Simulation summary

[r2SCAN+rVV10] Zn-alloyed Al(111), with a top-layer Zn fraction of 0.25 (remark: the added element's arrangement is assumed): d-band centroid of outermost-layer Zn measured from the Fermi level = -7.61 eV
[r2SCAN+rVV10] pseudomorphic Zn monolayer on Cu(111) (remark: the added element's arrangement is assumed): d-band centroid of outermost-layer Zn measured from the Fermi level = -7.65 eV